Calculated properties

crystal; space group; functional; remark; enthalpy of mixing ΔH_mix from the P-3m1 end members AuCuSn2 and AuCuIn2 [meV/atom]
Au-Cu-In-Sn compound AuCuInSn; P3m1, no. 156; LDA; doubtful: it includes the strain energy of another functional's geometry; -14.49
Au-Cu-In-Sn compound Au2Cu2In3Sn; P3m1, no. 156; PBEsol; doubtful: the cell and its end members may not have kept one structure; -3.300